Computed values

Q: What does RPA@r2SCAN give for rock-salt mercury(II) selenide?
A: The energy relative to the P63/mmc structure is 8.24 meV/atom.

Q: What does r2SCAN50 give for gamma-nitrogen (N) (remark: doubtful: it includes the strain energy of another functional's geometry)?
A: The energy relative to the P63/mmc structure is -5.34 meV/atom.

Task: estimate the AM05 result for HgTe (mercury(II) telluride) in F-43m.
Answer: energy relative to the P63/mmc structure -155.8 meV/atom

Task: estimate the RPA@r2SCAN result for Ni2In in P-3m1.
Answer: energy relative to the P63/mmc structure -19.86 meV/atom

Task: estimate the RPA@r2SCAN result for CaH2 (calcium dihydride) in P4_2/mnm.
Answer: energy relative to the P63/mmc structure 20.64 meV/atom

Task: estimate the BEEF-vdW result for Co2Sn3 in R-3c (remark: doubtful: it includes the strain energy of another functional's geometry).
Answer: energy relative to the P63/mmc structure 18.09 meV/atom

Q: What does TPSS give for CrN in P-6m2 (remark: doubtful: it includes the strain energy of another functional's geometry)?
A: The energy relative to the P63/mmc structure is 21.00 meV/atom.

Task: estimate the vdW-DF3-opt1 result for fluorite-type strontium dichloride.
Answer: energy relative to the P63/mmc structure -133.8 meV/atom